According to r²SCAN, a neutral Zr vacancy defect (Vac_Zr) in Zn3Ni2Zr (P6/mmm, No. 191) (cell size N_atoms = 36) has a D(E) averaged from about 0.4 eV below to about 0.4 eV above E_F of 0.602 states/eV per atom.

According to HSE, the (010) face of ZnBeTe2 (Cm, No. 8) (4.1 Å thick) has a valence band maximum below the vacuum level of 6.02 eV.